First-principles data

RbZn(HSeO3)2Br [P2/c] by r2SCAN → K$_0$ 27 GPa
CeVSbO$_6$ [P$\bar{3}$1c, trigonal] by r2SCAN+U → K$_0$ 168 GPa